DFT results

hafnium zirconium selenide (HfZrSe4) in P2/m was studied in RPA@r2SCAN, where its energy of mixing from ZrSe2 and HfSe2 in the R-3m structure equals 10.15 meV/atom.